DFT results

Compound  Symmetry  Method  Remark  Result
K5SbO5  C2  r2SCAN meta-GGA  -  m*_DOS (electrons) 0.48 m₀; effective density of states at the conduction band edge at 300 K 8.2e+18 cm⁻³; CB1–CB2 separation 1.97 eV; effective hole mass 5.2 m₀; density-of-states mass m_d* for holes 12 m₀; effective density of states in the valence band at 300 K 1.1e+21 cm⁻³
rhombohedral cerium yttrium arsenide CeYAs2  R-3m, rhombohedral  r2SCAN+rVV10  -  nearest-neighbour Y–As distance 2.93 Å; nearest-neighbour Ce–As distance 2.99 Å
monoclinic intermetallic Ni4PdCu3  P2/c, monoclinic  r2SCAN meta-GGA  -  bulk resistivity times mean free path along the axis where the product is largest 10.7 ×10⁻¹⁶ Ω m²; degree of transport spin polarisation 79 %
triclinic C11H17ClPd  P-1, triclinic  r2SCAN+rVV10  -  4d orbital population per Pd atom (occupied states) 8.8; VBM-referenced center of mass of the occupied Pd 4d partial DOS -1.53 eV; 2p orbital population per C atom (occupied states) 3.2; 1s orbital population per H atom (occupied states) 0.7; VBM-referenced center of mass of the occupied H 1s partial DOS -5.03 eV; 3p orbital population per Cl atom (occupied states) 5.5
monoclinic intermetallic Rh2PdPt6  C2/m, monoclinic  r2SCAN meta-GGA  -  closest Pt–Pt contact distance 2.68 Å; nearest-neighbour Rh–Pt distance 2.68 Å; nearest-neighbour Pd–Pt distance 2.73 Å
hexagonal francium tin antimonide FrSnSb  P63mc, hexagonal  r2SCAN+rVV10 shifted to the HSE06 gap  -  RI (long-wavelength limit) 3.44; clamped-ion dielectric permittivity ε(∞) 11.8; n at 589 nm 3.74; long-wavelength Δn 0.148; birefringence at a wavelength of 589 nm 0.906; E_onset (direct absorption, α = 1/μm) 0.51 eV
Ca4PtGe3  Pmm2  r2SCAN meta-GGA  metallic, and in good metals electrons carry most of the heat  B/G 1.76; longitudinal elastic wave velocity (v_l) 4.35 km/s; transverse sound velocity 2.47 km/s; average sound velocity 2.75 km/s; Debye characteristic temperature 281 K; minimum lattice thermal conductivity 0.61 W/(m K)
monoclinic NaUO2F2  P21/c, monoclinic  HSE06 hybrid DFT  -  size of the largest magnetic moment inside any uranium atomic sphere 0.89 Bohr magnetons
tetragonal intermetallic Ni2PtAu  P4/mmm, tetragonal  r2SCAN meta-GGA  -  nearest-neighbour Ni–Pt distance 2.60 Å; nearest-neighbour Ni–Au distance 2.70 Å
tetragonal intermetallic Sc3HfCu2  P4/mmm, tetragonal  r2SCAN meta-GGA  -  bulk modulus K 86 GPa
triclinic Cs2UCl4F2  P-1, triclinic  r2SCAN+U shifted to the HSE06 gap  -  refractive index at 589 nm for light polarized at 46° to a 1.61; refractive index at 589 nm for light polarized at 44° to a 1.67; n (λ = 589 nm, E at 56° to b) 1.68
monoclinic C4H4BrCuO4PS  P21/c, monoclinic  r2SCAN+rVV10  -  magnetization M 0.00 μB/atom